DFT results

[HSE06 at r2SCAN's lattice] gallium nitride (GaN), P–S complex (PN–SN), charge state +1, C1 symmetry: mean distance from P to 4 Ga neighbours (for the defect's P) = 2.199 Å